First-principles data

Compound & Space group & Method & Hole effective mass (harmonic mean over directions) [m_e] \\
\hline
Pb$_3$Mg$_2$S$_5$ & C2/m, #12 & r2SCAN meta-GGA & 0.274 \\